DFT results

* As2Cd2Sr (space group P-3m1), +2.4% biaxial strain in the (0001) plane, other dimensions held: GGA-PBEsol energy relative to the unstrained structure 10.98 meV per atom, average in-plane normal stress (+ tensile, − compressive) 2.973 GPa
* Al2GaInN4 (space group P-42m), -1% uniaxial strain along [100]: PET-OMat-S (machine-learned potential) energy relative to the unstrained structure 0.577 meV per atom, uniaxial normal stress (compression negative) -1.568 GPa
* Ca6SnGeO2 (space group P4/mmm), +2.4% biaxial strain in the (001) plane: SevenNet-l3i5 (machine-learned potential) energy relative to the unstrained structure 7.963 meV per atom, average in-plane normal stress (+ tensile, − compressive) 2.320 GPa
* B1 potassium fluoride, +1.6% biaxial strain in the (001) plane: r²SCAN energy relative to the unstrained structure 1.758 meV per atom, average in-plane normal stress (+ tensile, − compressive) 1.263 GPa